DFT results

BaCdPF in P4/nmm, No. 129, neutral Cd vacancy, 32-atom simulation cell, with respect to the elemental phases; PBE+D3(BJ) (remark: doubtful: it includes the strain energy of another functional's geometry); ΔEf 2.2 eV
Pt₂Ni₂SiGe₃ in Pm, No. 6; DFT (PBEsol); DOS within ~0.4 eV of EF 0.327 states/eV per atom
cesium hexaiodostannate in Fm3̄m, No. 225, neutral Cs vacancy, supercell of 36 atoms; HSE03; calculated widest gap in the density of states around EF 0.788 eV; calculated occupied-unoccupied gap 0.000 eV; total spin magnetic moment of the cell 1 μB; largest on-site spin moment 0.031 μB
PdCd₃, (111) film, roughly 7 angstroms thick; WC; calculated VBM–CBM gap 0.0 eV
SrPbSiGeO₆ in Pmmm, No. 47; DFT (PBE); hole effective mass (harmonic mean over directions) 0.625 m_0
Si₇Ge in R3, No. 146, P at the Ge position, 1 of 4 replaced; DFT (LDA); DOS within ~0.4 eV of EF 0.178 states/eV per atom
H4CdZnO4 in P2/m, sheet, 1 layer; DFT (LDA); CBM depth below vacuum 2.1 eV
Sn₄SSe₂Te in Pm, No. 6; rev-vdW-DF2; V/N 28 Å^3/atom
Ge2SiN4 in I-42d, neutral Si vacancy, 28-atom cell, from the pure elements; vdW-DF-C09 (remark: doubtful: it includes the strain energy of another functional's geometry); ΔEf 10.3 eV
Ni₄AuCuSn₂ in R3̄m, No. 166; DFT (r2SCAN); DOS within ~0.4 eV of EF 0.516 states/eV per atom
CaC2-II in C2/c; hybrid DFT (HSE06); calculated VBM–CBM gap 3.3 eV
HfZrO4 in C2/m, neutral Zr vacancy, 36-atom cell, from the pure elements; LAK (remark: doubtful: it includes the strain energy of another functional's geometry); ΔEf 18.9 eV
Si₅Ge₄Sn in R3m, No. 160; GFN1-xTB (tight binding); bulk modulus 74 GPa
Co2Pd in P-3m1, (11-20) surface, 5.1 Å film; DFT (PBEsol); magnetic moment 1.3 μB/atom
(0 1 0)-oriented orthorhombic calcium chloride surface in Pnnm, No. 58, 13.0 Å thick; DFT (r2SCAN); calculated VBM–CBM gap 5.9 eV; vs expt.: bulk CaCl2 (Pnnm): band gap = 10.5 eV (single crystal, XPS and quantum yield)
TiSSe in P6₃mc, No. 186, sheet, 3 layers thick; DFT (LDA) (remark: doubtful); valence band maximum below the vacuum level 6.3 eV
(1 0 0)-oriented GeSiO₄ surface in P4̄2₁m, No. 113, 6.5 Å thick; DFT (PBE); valence band maximum below the vacuum level 8.4 eV
In₄NPAs₂ in R3m, No. 160, neutral In vacancy (next to 1 N), supercell of 32 atoms; DFT (PBEsol); DOS within ~0.4 eV of EF 0.281 states/eV per atom
(1 0 0)-oriented LiBiSeTe surface in Pmn2₁, No. 31, 8.9 Å thick; HSE06@PBE; calculated lowest direct band-gap energy E_dir 1.357 eV
cadmium selenide, (10-10) film, t ≈ 8 Å, outermost Se atoms replaced with Te; rVV10; CBM depth below vacuum 4.3 eV
MoSi2C3 in P3m1; DFT (PBE); length of lattice vector a 3.108 Å; lattice parameter c 8.096 Å
AlCl3 in C2/m; PBE0@PBE; calculated VBM–CBM gap 7.4 eV
AuCuSn₂ in P3̄m1, No. 164; PET-OMAD-S (machine-learned potential); stiffness matrix element C44 36.56 GPa
BaCoMnGe₂ in Fdd2, No. 43; DFT (PBE) (remark: doubtful); DOS within ~0.2 eV of EF 0.644 states/eV per atom; degree of spin polarisation around EF 8.06 %; largest on-site spin moment 2.697 μB